Calculated properties

Compound; Space group; Case; Theory; Remark; low-frequency dielectric constant; observed
AsSeF; P63mc; -; GGA-PBEsol; -; 77.2; -
RbSrSb; P63/mmc; -; GGA-PBEsol; doubtful; 18.6; -
hexagonal Li3Sb; P63/mmc; +1.2% biaxial strain in the (0001) plane; GGA-PBEsol; -; 12.7; -
AlYO2S; P4mm; -; GGA-PBEsol; -; 10.7; -
BiAuSr2O6; C2/m; -; GGA-PBEsol; -; 16.7; -
Mg3HgS3Se; Amm2; -; GGA-PBEsol; -; 9.1; -
zinc blende MgTe; -; (110)-plane biaxial strain: +1%, cell clamped out of plane; GGA-PBEsol; -; 8.0; unstrained MgTe (β, wurtzite, P63mc): static permittivity 6.1
Ba2BiTaO6; R-3; at 6 GPa; GGA-PBEsol; -; 52.5; -
VAlO4; I41/amd; -; GGA-PBEsol; -; 10.3; -
Ca2OF2; P-3m1; -; DFT-LDA; -; 10.5; -
Ga2AlAs2P; P3m1; -; GAM; doubtful; 13.2; -
PbMg2O4; C2/m; -; GGA-PBEsol; -; 14.4; -